DFT results

| formula | symmetry | theory | remark | result |
|---|---|---|---|---|
| Hf2TaNbC4 | Imm2 | PBEsol | doubtful: it includes the strain energy of another functional's geometry | energy difference ΔE with respect to the P4/mmm ordered configuration 0.867 meV per atom |
| MgCdTe2 | I-42d | r2SCAN+rVV10 | - | formation energy -0.77 eV per atom |